{"compound": "(100)-oriented tetragonal Mg6ZnMnO8 surface", "space_group": "P4/mmm, no. 123", "method": "r2SCAN+U", "γ_surf [J m-2]": 0.98}
{"compound": "Y2NiZn", "space_group": "P21/m", "method": "r2SCAN, from the optical spectrum", "Drude plasma frequency [eV]": 3.05}
{"compound": "orthorhombic Sc3SbTe2", "space_group": "Immm, no. 71", "method": "the Boltzmann equation for a metal (on r2SCAN's electron-phonon coupling, with PBEsol's spin-orbit correction)", "r2SCAN electron mean free path at 300 K, including any spin-orbit correction [nm]": 4.8, "phonon-limited electrical resistivity at 300 K (r2SCAN, including any spin-orbit correction) [μΩ-cm]": 33.39, "r2SCAN resistivity of a square wire of width 8 nm at 300 K, including any spin-orbit correction [μΩ-cm]": 38.3, "electron transport relaxation time τtr at 300 K (Drude model, r2SCAN, incl. any SOC correction) [fs]": 8.7, "electrical resistivity anisotropy ratio (max/min)": 1.43, "electron-phonon resistivity at 300 K along the direction of highest conductivity [μΩ-cm]": 28.90}
{"compound": "orthorhombic Zn2GeSiN4", "space_group": "Pmn21, no. 31", "method": "HSE", "κph(300 K) along a from HSE06 Boltzmann transport calculations [W/(m·K)]": 61.07, "b-axis lattice thermal conductivity at 300 K (HSE06, phonon BTE) [W/(m·K)]": 50.62, "κL,c (300 K, BTE, HSE06) [W/(m·K)]": 63.60, "thermal-conductivity-weighted median phonon mean free path at 300 K from HSE06 BTE calculations [nm]": 525.5, "isotopically pure mean κL at 300 K (HSE06, BTE) [W/(m·K)]": 63.38, "τ_4ph⁻¹/τ_tot⁻¹ for heat-carrying phonons at T = 300 K (HSE06, Boltzmann equation) [%]": 3.2}